DFT results

Within PBE0-D3(BJ), the gas-phase reaction TaF5(C2H4) → TaF5 + C2H4 is found to have a length of the Ta-C bond to the dissociating ligand before dissociation of 2.863 angstrom, a summed Wiberg-Mayer bond order to the departing ligand of 0.23, a Bader charge of the leaving ligand in the reactant of 0.11 e and an unrelaxed electronic dissociation energy of 69 kJ mol⁻¹.
the gas-phase reaction TaEt4 → TaEt3 + Et was studied in PBE0-D3(BJ), where its length of the Ta-C bond to the dissociating ligand before dissociation equals 2.138 angstrom, its summed Wiberg-Mayer bond order to the departing ligand equals 0.90, its inverse compliance constant of the breaking bond equals 204 N/m, its Bader charge of the leaving ligand in the reactant equals -0.51 e and its unrelaxed electronic dissociation energy equals 372 kJ mol⁻¹.
the gas-phase reaction TaCl5(C2H4) → TaCl5 + C2H4 was studied in PBE0-D3(BJ), where its length of the Ta-C bond to the dissociating ligand before dissociation equals 2.941 angstrom, its summed Wiberg-Mayer bond order to the departing ligand equals 0.23, its Bader charge of the leaving ligand in the reactant equals 0.08 e and its unrelaxed electronic dissociation energy equals 62 kJ mol⁻¹.